Compound & Space group & Case & Functional & Remark & Defect formation energy [eV] \\
\hline
Cr$_{2}$NbSe$_{6}$ & C2/m & V$_\text{Se}$[0] center (next to 3 Cr), 27-atom supercell, referenced to the pure elements & r²SCAN+rVV10 & - & 1.56 \\
RuTiSr$_{2}$O$_{6}$ & Fm$\bar{3}$m & V$_\text{Ru}$[0] center, 40-atom supercell, referenced to the pure elements & DFT (LDA) & doubtful: it includes the strain energy of another functional's geometry & 5.76 \\
Mg2Ga5 & I4/mmm & neutral Ga-on-Mg antisite, 28-atom cell, Mg-rich & hybrid DFT (HSE06) & doubtful: it includes the strain energy of another functional's geometry & 1.05 \\
RuTiK$_{2}$O$_{6}$ & Fm$\bar{3}$m & V$_\text{Ti}$[0] center, 40-atom supercell, referenced to the pure elements & DFT-PBEsol & - & 10.67 \\
TaNb2MoS8 & Cm & neutral Ta interstitial, 24-atom cell, from the pure elements & r²SCAN+D3(BJ) & doubtful: the cells may differ in a second way, such as a distortion that only some of them made, so their differences needn't come from the stated change & -2.64 \\
Al$_{4}$In$_{4}$P$_{7}$As & Pm & V$_\text{In}$[0] center (site 3 of 4), 32-atom supercell, referenced to the pure elements & hybrid DFT (HSE06) & doubtful: it includes the strain energy of another functional's geometry & 4.37 \\
CuHgSI & Pna21 & neutral S interstitial, 32-atom cell, from the pure elements & DFT-PBEsol & - & 1.07 \\
Rb3NaRu2O8 & P-3m1 & neutral Rb vacancy (6-fold site), 42-atom cell, from the pure elements & DFT-PBEsol & - & 3.03 \\
Ni$_{4}$PdMn & F$\bar{4}$3m & V$_\text{Pd}$[0] center, 24-atom supercell, referenced to the pure elements & DFT-PBEsol & - & 2.42 \\
ZrCuCsSe$_{3}$ & Cmcm & Zr$_\text{Cu}$[0] center, 36-atom supercell, referenced to the pure elements & vdW-DF2 & doubtful: it includes the strain energy of another functional's geometry & 0.12 \\
LiH2AsOF6 & Imma & neutral F vacancy (site 1 of 2), 44-atom cell, from the pure elements & r²SCAN+rVV10 & - & 4.30 \\
Ni$_{7}$PdGe$_{2}$Si$_{6}$ & Pm & Ge$_\text{i}$[0] center, 32-atom supercell, referenced to the pure elements & vdW-DF2 & doubtful: it includes the strain energy of another functional's geometry & 6.21 \\